Computed values

Calculations on the antimony–phosphorus complex (SbGe–PGe) in Ge-I (at the measured lattice, charge 0, atom: Sb with 3 Ge at 2.62 to 2.63 Å, part of the defect) with HSE06 ΔSCF on r²SCAN geometries (remark: such values missed their lab check, which had only other elements; one k-point can split like atoms by about 0.3 eV) yield a Sb 3d core-level binding energy shift relative to substitutional Sb on the Ge site in charge state +1 of -0.93 eV.
With r²SCAN ΔSCF, we obtain for antimony on the gallium site (SbGa) in cubic GaSb (charge +2, atom: Sb with 4 Sb at 2.85 Å, part of the defect) (remark: such values missed their lab check, which had only other elements; one k-point can split like atoms by about 0.3 eV; less sure, as charge may have moved towards the hole) a Sb 3d binding energy shift with respect to the pristine bulk of 1.58 eV and a ΔEB(Sb 3d) due to final-state effects (vs. the pristine host) of -0.14 eV.